Si, Re_i, charge 0, spin 1/2, about D2 symmetry, nucleus: Si with 4 Si at 2.35 to 2.39 Å and 1 Re at 2.72 Å, 2.72 Å from the atom with the most spin, mean of 2 alike, the higher in isotropic coupling's size of 2 such
functional: PBEsol on HSE06 geometries
remark: not a gapped ground state in this method; sensitive to the k-mesh; rough, as it's sensitive to the k-mesh; the isotropic part lacks core polarization
²⁹Si a_iso: 4.05 MHz
²⁹Si anisotropic hyperfine parameter b (with A∥ = a + 2b): -0.11 MHz

beta-Si3N4 in P63/m, interstitial Ta, charge +1, spin 1, about S6 symmetry, nucleus: Si with 4 N at 1.72 to 1.76 Å, 3.48 Å from the atom with the most spin, mean of 6 alike
functional: PBEsol on HSE06 geometries
remark: the isotropic part lacks core polarization
²⁹Si a_iso: -8.01 MHz
²⁹Si anisotropic hyperfine parameter b (with A∥ = a + 2b): -0.42 MHz

4H-SiC in P6_3mc, N_i–O_i complex, 4H polytype, charge +2, spin 1/2, about Cs symmetry, nucleus: Si with 1 N at 1.68 Å, 1 O at 1.74 Å and 2 C at 1.77 Å, 1.68 Å from the atom with the most spin
functional: DD-PBE0 on HSE06 geometries
remark: the isotropic part lacks core polarization
²⁹Si a_iso: 17.3 MHz
²⁹Si anisotropic hyperfine parameter b (with A∥ = a + 2b): -0.43 MHz